DFT results

Crystal & Symmetry & Case & Method & Result \\
\hline
ordered Ge0.375Si0.625 & P1, triclinic & - & GGA-PBEsol & unit-cell parameter a 3.906 Å; unit-cell edge length b 6.398 Å; c-axis length 7.360 Å \\
CoNiB2 & Amm2, orthorhombic & C on the B site (next to 2 B), 12.5% C doping & GGA-PBEsol & unit-cell parameter a 2.924 Å; unit-cell edge length b 2.947 Å; c-axis length 7.133 Å; avg. dopant–NN distance (2 neighbors) 1.668 Å; change in average atomic volume -0.310 % \\
Ga2AlSb3 & I-4m2 & under -1% of biaxial strain in the (001) plane & GGA-PBEsol & unit-cell parameter a 4.300 Å; c-axis length 18.53 Å \\
Ge4Si & I-4m2 & - & GGA-PBE & unit-cell parameter a 4.030 Å; c-axis length 28.36 Å \\
Sc2InN3 & P-3m1, trigonal & Al on the In site, on 1 of 6 sublattice sites & GGA-PBE & unit-cell parameter a 3.221 Å; c-axis length 15.67 Å; avg. dopant–NN distance (6 neighbors) 2.160 Å; change in average atomic volume -1.945 % \\
Sr2Ni2SiGe & Pmm2, orthorhombic & Al on the Ge site, on 1 of 4 sublattice sites & GGA-PBEsol & unit-cell parameter a 4.013 Å; unit-cell edge length b 4.626 Å; c-axis length 6.932 Å; avg. dopant–NN distance (3 neighbors) 2.395 Å; change in average atomic volume 0.691 % \\
CSi2 & P-3m1, trigonal & - & GGA-PBEsol & unit-cell parameter a 3.197 Å; c-axis length 8.644 Å; ρ 2.959 g/cm3; mean nearest-neighbour (NN) spacing 1.909 Å; minimum interatomic distance 1.893 Å \\
ordered Mg0.5Cd0.5Te & P3m1, trigonal & As on the Te site (next to 3 Cd and 1 Mg), on 1 of 18 sublattice sites & r²SCAN & unit-cell parameter a 4.569 Å; c-axis length 7.532 Å; avg. dopant–NN distance (4 neighbors) 2.606 Å; change in average atomic volume -1.362 % \\
ordered Hf0.5Ti0.5N & P-6m2, hexagonal & - & LDA & unit-cell parameter a 2.997 Å; c-axis length 5.176 Å; ρ 10.49 g/cm3; mean nearest-neighbour (NN) spacing 2.147 Å; mean bond length at the Ti site for 6-fold coordination 2.132 Å \\
ZrTiNbN3 & P3m1, trigonal & - & GGA-PBEsol & unit-cell parameter a 3.097 Å; c-axis length 7.598 Å; ρ 7.208 g/cm3; mean nearest-neighbour (NN) spacing 2.170 Å; minimum interatomic distance 2.121 Å \\
W2MoSi6 & I4/mmm & - & GGA-PBEsol & unit-cell parameter a 3.201 Å; c-axis length 23.45 Å; ρ 8.735 g/cm3; mean nearest-neighbour (NN) spacing 2.590 Å; minimum interatomic distance 2.571 Å \\
CuPt-ordered InAs0.5Sb0.5 & - & Ge on the Sb site, on 1 of 7 sublattice sites & GGA-PBEsol & unit-cell parameter a 4.418 Å; c-axis length 21.91 Å; avg. dopant–NN distance (4 neighbors) 2.603 Å; change in average atomic volume -1.602 % \\